| Crystal | System | Functional | Remark | Result |
|---|---|---|---|---|
| a-InZnO (In:Zn = 1:2) | Zn atom (bonded to 5 O at 1.99 to 2.15 Å), pristine structure from quench run 5 | HSE06 on r²SCAN geometries | such values missed their lab check; a learned potential made the glass | ⁶⁷Zn NQCC (C_Q) -6.4 MHz |
| a-InZnO (In:Zn = 1:1) | Zn atom (bonded to 4 O; 3.64 Å from the defect) at an O vacancy holding one H (charge -1; as H on metal; the missing O was bonded to 1 In and 2 Zn; nearest metals Zn at 1.7 Å, Zn at 1.9 Å, In at 2.1 Å, Zn at 3.3 Å and Zn at 3.5 Å) | HSE06 on r²SCAN geometries | such values missed their lab check; a learned potential made the glass; it may ionize in a larger cell; metals trap two of the electrons, and in HSE06 such forms are almost never as stable as charge +1; the sign means little, as η is near 1 | ⁶⁷Zn NQCC (C_Q) -21.1 MHz |
| a-GaZnO (Ga:Zn = 1:5) | Zn atom (bonded to 4 O; 3.45 Å from the defect) at an O vacancy holding one H (charge -1; as H on metal; the missing O was bonded to 1 Ga and 3 Zn; nearest metals Ga at 1.6 Å, Zn at 1.7 Å, Zn at 2.1 Å, Zn at 2.2 Å and Zn at 3.0 Å) | r²SCAN | such values missed their lab check; a learned potential made the glass; it may ionize in a larger cell; metals trap two of the electrons, and in HSE06 such forms are almost never as stable as charge +1 | ⁶⁷Zn NQCC (C_Q) 20.6 MHz; electric field gradient asymmetry parameter 0.53 |
| amorphous 1:1:4 indium-gallium-zinc oxide | Zn atom (bonded to 4 O at 1.90 to 2.00 Å), pristine structure from quench run 5 | r²SCAN | such values missed their lab check; a learned potential made the glass; the sign means little, as η is near 1 | ⁶⁷Zn NQCC (C_Q) -17.1 MHz; electric field gradient asymmetry parameter 0.98 |
| amorphous Ga-Zn oxide (Ga:Zn = 1:1) | Zn atom (bonded to 4 O; 2.70 Å from the defect) at interstitial H (charge +1; as a hydroxyl; nearest metals Zn at 2.2 Å, Zn at 2.5 Å, Ga at 2.7 Å, Zn at 2.7 Å and Ga at 2.8 Å) | r²SCAN | such values missed their lab check; a learned potential made the glass; includes a lasting rearrangement of the glass | ⁶⁷Zn NQCC (C_Q) -16.2 MHz; electric field gradient asymmetry parameter 0.14 |
| amorphous 2:1:3 indium-gallium-zinc oxide | Zn atom (bonded to 4 O; 2.48 Å from the defect) at interstitial H (charge -1; as a hydroxyl; nearest metals Zn at 2.3 Å, Zn at 2.3 Å, Zn at 2.5 Å, Zn at 2.6 Å and Zn at 2.8 Å) | r²SCAN | such values missed their lab check; a learned potential made the glass; metals trap two of the electrons, and in HSE06 such forms are almost never as stable as charge +1; includes a lasting rearrangement of the glass; the sign means little, as η is near 1 | ⁶⁷Zn NQCC (C_Q) 17.4 MHz; electric field gradient asymmetry parameter 0.92 |
| a-InZnO (In:Zn = 2:1) | Zn atom (bonded to 4 O at 1.94 to 2.09 Å), pristine structure from quench run 6 | r²SCAN | such values missed their lab check; a learned potential made the glass | ⁶⁷Zn NQCC (C_Q) -21.6 MHz; electric field gradient asymmetry parameter 0.85 |
| amorphous 1:3:6 indium-gallium-zinc oxide | Zn atom (bonded to 4 O; 3.68 Å from the defect) at an O vacancy (charge +2; the missing O was bonded to 1 Ga and 2 Zn; nearest metals Zn at 1.8 Å, Ga at 2.4 Å, Zn at 2.5 Å, Zn at 2.7 Å and Ga at 2.8 Å) | HSE06 on r²SCAN geometries | such values missed their lab check; a learned potential made the glass; includes a lasting rearrangement of the glass | ⁶⁷Zn NQCC (C_Q) 22.2 MHz |
| a-InZnO (In:Zn = 1:5) | Zn atom (bonded to 4 O; 3.59 Å from the defect) (the higher in coupling of 2 such) at an O vacancy (charge +2; the missing O was bonded to 1 In and 3 Zn; nearest metals Zn at 2.4 Å, Zn at 2.5 Å, Zn at 2.7 Å, Zn at 3.1 Å and In at 3.1 Å) | r²SCAN | such values missed their lab check; a learned potential made the glass; includes a lasting rearrangement of the glass | ⁶⁷Zn NQCC (C_Q) 24.4 MHz; electric field gradient asymmetry parameter 0.58 |
| amorphous 1:2:1 indium-gallium-zinc oxide | Zn atom (bonded to 5 O at 2.02 to 2.20 Å), pristine structure from quench run 6 | HSE06 on r²SCAN geometries | such values missed their lab check; a learned potential made the glass; the sign means little, as η is near 1 | ⁶⁷Zn NQCC (C_Q) 8.5 MHz |
| amorphous In-Zn oxide (In:Zn = 5:1) | Zn atom (bonded to 4 O; 3.98 Å from the defect) at an O vacancy holding one H (charge +1; as H on metal; the missing O was bonded to 2 In and 1 Zn; nearest metals Zn at 1.9 Å, In at 2.2 Å, In at 2.6 Å, Zn at 2.7 Å and In at 3.3 Å) | HSE06 on r²SCAN geometries | such values missed their lab check; a learned potential made the glass; includes a lasting rearrangement of the glass; the sign means little, as η is near 1 | ⁶⁷Zn NQCC (C_Q) -25.3 MHz |
| amorphous 2:1:2 indium-gallium-zinc oxide | Zn atom (bonded to 4 O; 3.84 Å from the defect) at an O vacancy (charge 0; the missing O was bonded to 3 In and 1 Zn; nearest metals In at 1.7 Å, Zn at 1.8 Å, In at 2.1 Å, In at 2.6 Å and Zn at 3.5 Å) | HSE06 on r²SCAN geometries | such values missed their lab check; a learned potential made the glass | ⁶⁷Zn NQCC (C_Q) -25.2 MHz |
| a-GaZnO (Ga:Zn = 5:1) | Zn atom (bonded to 4 O; 3.70 Å from the defect) at interstitial H (charge -1; as a hydroxyl; nearest metals Ga at 2.3 Å, Ga at 2.6 Å, Ga at 2.7 Å, Zn at 3.0 Å and Ga at 3.2 Å) | LAK on r²SCAN geometries | such values missed their lab check; a learned potential made the glass; metals trap two of the electrons; includes a lasting rearrangement of the glass | ⁶⁷Zn NQCC (C_Q) -20.0 MHz |
| melt-quenched amorphous InGaZnO4 (quench rate 3 K/ps) | Zn atom (bonded to 4 O; to 5 O without the defect; 2.31 Å from the defect) at an O vacancy with one H 2.2 Å away (charge -1; as H on metal; the missing O was bonded to 1 In, 1 Ga and 2 Zn; the metals nearest to the vacant site are Ga at 1.7 Å, Zn at 1.8 Å, Zn at 2.3 Å, In at 2.4 Å and Zn at 2.9 Å) | HSE06 on r²SCAN geometries | such values missed their lab check; a learned potential made the glass; metals trap two of the electrons, and in HSE06 such forms are almost never as stable as charge +1 | ⁶⁷Zn NQCC (C_Q) 22.3 MHz |